Calculated properties

According to r²SCAN, Ir3Li in P4/mmm has a density of 17.59 g/cm³, a mean distance to the nearest neighbour of 2.679 Å, a lattice constant a of 2.704 Å, a lattice constant c of 7.534 Å and a mean distance from the Li site to its 12 nearest neighbours of 2.698 Å.
According to r²SCAN, In3BiO7 in Cmcm has a density of 7.875 g/cm³, a mean distance to the nearest neighbour of 2.126 Å, a lattice constant a of 7.297 Å, a lattice constant b of 10.35 Å, a lattice constant c of 7.429 Å and a mean distance from In to its 7 nearest neighbours of 2.301 Å.
According to r²SCAN, gallium arsenate in Cmmm has a density of 6.033 g/cm³, a mean distance to the nearest neighbour of 1.843 Å, a lattice constant a of 6.117 Å, a lattice constant b of 6.508 Å, a lattice constant c of 2.885 Å and a mean distance from the Ga site to its 6 nearest neighbours of 1.962 Å. Measurements on GaAsO4 (hexagonal, P3121) find a density of 4.2 g/cm³.
According to HSE06, BaTeF6 in Fm-3m has a density of 3.106 g/cm³, a mean distance to the nearest neighbour of 2.134 Å, a lattice constant a of 9.323 Å and a mean distance from the Ba site to its 6 nearest neighbours of 2.594 Å.